Computed values

DFT (LDA) predicts that a neutral tin-on-cadmium antisite defect (site 2 of 2) in Cd₃SnSe₄ [P4/mmm] (periodic cell with 32 atoms) has a density of states within about 0.4 eV of the Fermi energy of 0.178 states/eV per atom.